| formula | space group | case | method | remark | result |
|---|---|---|---|---|---|
| TiCr₃O₆ | R3 | +3% shear deformation between [1-100] and [0001] | LDA | - | mean density of states in a window of roughly ±0.2 eV centred on EF 0.414 states/eV per atom; spin polarization around the Fermi energy -88.10 %; maximum spin magnetic moment on a single atom 2.946 μ_B |
| Rb₂PtF₆ (rubidium hexafluoroplatinate(IV)) | P-3m1 | +2.25% shear deformation between [11-20] and [1-100] | PET-OMat-S (machine-learned potential) | - | total energy per atom referenced to zero strain 0.326 meV per atom; τ 0.267 GPa |
| CdSiO₃ (cadmium metasilicate) | R-3 | at 2 gigapascals | MS2 | doubtful: it includes the strain energy of another functional's geometry | enthalpy relative to the Pmn21 phase -165.3 meV per atom |
| Ca₂TiSnO₆ | Pmm2 | - | r2SCAN | doubtful | mh* (harmonic average over directions) 1.488 m_0 |
| FeCo₂Ni | P4/mmm | - | PBEsol | - | volume 10.6 Å3/atom |
| ordered In₀.₅Al₀.₅Sb | P3m1 | - | HSE06@PBE | - | calculated minimum direct band gap 0.989 eV |
| Mo₃C₂Si | P6₃/mmc | - | PW91 | - | mean density of states in a window of roughly ±0.4 eV centred on EF 0.674 states/eV per atom |
| Ba2ZrSnO6 | Fm-3m | - | PBE | - | volume 14.9 Å3/atom |
| K₂AuAlI₆ | P4/mmm | at 6 gigapascals | PBE | - | mean density of states in a window of roughly ±0.2 eV centred on EF 0.090 states/eV per atom |
| Fe₃CoPt₄Ni₄ | Pmm2 | -1% uniaxial deformation along [100] | PET-OMat-S (machine-learned potential) | - | volume 12.8 Å3/atom |
| ordered Cd₀.₆Zn₀.₄S | R3m | +1% uniaxial deformation along [11-20] | PBE | - | CBM effective mass 0.14 m_0 |
| W4MoN5 | P-6m2 | +1% uniaxial strain along [0001] | PBEsol | - | mean density of states in a window of roughly ±0.2 eV centred on EF 0.515 states/eV per atom; total energy per atom referenced to zero strain 1.539 meV per atom; σ (uniaxial, tension positive) 5.770 GPa |